Task: estimate the harmonic transition-state theory on r²SCAN+rVV10//rev-vdW-DF2 result for the reaction O2* → 2 O* on Ir(211) precovered with 1.6 hfac per nm² (1.82 nm² cell, hfac: hexafluoroacetylacetonate) (remark: the same calculation in rev-vdW-DF2 missed its lab check on clean surfaces' barriers).
Answer: log₁₀ of the forward rate constant kf (s⁻¹) at 200 °C 12.8, log₁₀ of the forward rate constant kf (s⁻¹) at 300 °C 12.8, log₁₀ of the forward rate constant kf (s⁻¹) at 400 °C 12.8 and log10 of the reverse rate constant in s⁻¹ at 300 °C, per site at unit coverages -5.5

Task: estimate the harmonic transition-state theory on RPBE//rev-vdW-DF2 result for the decomposition of NH3* to NH2* + H* over Ru(10-15) in the presence of coadsorbed cyclopentadienyl (Cp) at 1.8 nm⁻² (A = 1.69 nm²).
Answer: log₁₀ of the forward rate constant kf (s⁻¹) at 200 °C 4.0, log₁₀ of the forward rate constant kf (s⁻¹) at 300 °C 5.6, log₁₀ of the forward rate constant kf (s⁻¹) at 400 °C 6.6 and log10 of the reverse rate constant in s⁻¹ at 300 °C, per site at unit coverages -1.2

Q: What does harmonic transition-state theory on r²SCAN+rVV10//rev-vdW-DF2 give for N2O* dissociation to NO* + N* on CH2CHCH2/Rh(111) with 3.0 CH2CHCH2 species/nm² (A = 1.01 nm²) (remark: the same calculation in rev-vdW-DF2 missed its lab check on clean surfaces' barriers; the slab's lower magnetic state isn't used)?
A: The log₁₀ of the forward rate constant kf (s⁻¹) at 200 °C is 10.7, the log₁₀ of the forward rate constant kf (s⁻¹) at 300 °C is 11.0, the log₁₀ of the forward rate constant kf (s⁻¹) at 400 °C is 11.2, the log10 of the reverse rate constant in s⁻¹ at 300 °C, per site at unit coverages is -5.6 and the log10 of the reactive sticking probability at 300 °C, assuming no blocking by the layer is 0.0.

Q: What does harmonic transition-state theory on optB88-vdW//rev-vdW-DF2 give for the reaction Al(Me-amd)Cl2* → Al(Me-amd)Cl* + Cl* on Al/Cu-terminated θ-CuAl2(101) (Me-amd: N,N'-dimethylacetamidinate) (remark: the same calculation in rev-vdW-DF2 missed its lab check on barriers; an earlier saddle may be higher; no saddle was found on the path)?
A: The log₁₀ of the forward rate constant kf (s⁻¹) at 200 °C is 12.6, the log₁₀ of the forward rate constant kf (s⁻¹) at 300 °C is 12.9, the log₁₀ of the forward rate constant kf (s⁻¹) at 400 °C is 13.1, the log10 of the reverse rate constant in s⁻¹ at 300 °C, per site at unit coverages is 13.1 and the common logarithm of the reaction probability per molecule striking the surface from the gas at 300 °C is 0.0.

Task: estimate the harmonic transition-state theory on r²SCAN+rVV10//rev-vdW-DF2 result for the decomposition of chemisorbed or physisorbed CH3CH2CH2CH2 to surface-bound CH3CH2CH2CH and H on Co/Si-terminated CoSi2(110) (remark: the same calculation in rev-vdW-DF2 missed its lab check on barriers; the barrier may be too low, as DFT didn't follow the whole path).
Answer: log₁₀ of the forward rate constant kf (s⁻¹) at 200 °C 8.2, log₁₀ of the forward rate constant kf (s⁻¹) at 300 °C 9.0, log₁₀ of the forward rate constant kf (s⁻¹) at 400 °C 9.6 and log10 of the reverse rate constant in s⁻¹ at 300 °C, per site at unit coverages 7.2

Task: estimate the harmonic transition-state theory on optB88-vdW//rev-vdW-DF2 result for SiH3CH3(ads) → SiH2CH3(ads) + H(ads) on TiSi2(111) (C54 phase, Si termination, F precoverage 15.4 nm⁻²) (A = 1.36 nm²) (remark: the same calculation in rev-vdW-DF2 missed its lab check on clean surfaces' barriers; the surface itself rearranges; the layer rearranges into a lower form than its reference; the layer has a lower arrangement that the search missed; counts from the reactant's rearranged layer; the top may be too high, as its layer is in a higher form than the reactant's; may include a further rebuilding of the surface).
Answer: log₁₀ of the forward rate constant kf (s⁻¹) at 200 °C -11.0, log₁₀ of the forward rate constant kf (s⁻¹) at 300 °C -7.3 and log₁₀ of the forward rate constant kf (s⁻¹) at 400 °C -4.6

Task: estimate the harmonic transition-state theory on r²SCAN+rVV10//rev-vdW-DF2 result for Zn(C2H5)2(a) → Zn(C2H5)(a) + C2H5(a) on chlorine-precovered molybdenum (110) at 8.0 Cl nm⁻² (A = 1.12 nm²) (remark: the same calculation in rev-vdW-DF2 missed its lab check on clean surfaces' barriers; the layer rearranges into a higher form than its reference, and a lower one may exist; the saddle has no imaginary mode on a rigid slab; may be too fast, as any rise to the separated fragments isn't counted).
Answer: log₁₀ of the forward rate constant kf (s⁻¹) at 200 °C 9.1, log₁₀ of the forward rate constant kf (s⁻¹) at 300 °C 9.8 and log₁₀ of the forward rate constant kf (s⁻¹) at 400 °C 10.3

Q: What does harmonic transition-state theory on r²SCAN+rVV10//rev-vdW-DF2 give for the reaction NiCp(NO)* + H* → Ni(NO)* + CpH* on Al-terminated NiAl(100) (remark: the same calculation in rev-vdW-DF2 missed its lab check on barriers; an adsorbate's ring lies on the surface, and has nearly left its metal; only an estimate, as no saddle converged)?
A: The log₁₀(k1/s⁻¹), forward step, per site with θ = 1 for each adsorbed reactant, T = 200 °C is -8.9, the log₁₀(k1/s⁻¹), forward step, per site with θ = 1 for each adsorbed reactant, T = 300 °C is -5.0 and the log₁₀(k1/s⁻¹), forward step, per site with θ = 1 for each adsorbed reactant, T = 400 °C is -2.2.

Task: estimate the harmonic transition-state theory on optB88-vdW//rev-vdW-DF2 result for Zr–Cl bond cleavage in ZrCl* on Al-terminated D0₂₃-ZrAl3(110) (remark: the same calculation in rev-vdW-DF2 missed its lab check on barriers).
Answer: log₁₀ of the forward rate constant kf (s⁻¹) at 200 °C -0.9, log₁₀ of the forward rate constant kf (s⁻¹) at 300 °C 1.4, log₁₀ of the forward rate constant kf (s⁻¹) at 400 °C 3.0 and log10 of the reverse rate constant in s⁻¹ at 300 °C, per site at unit coverages 8.9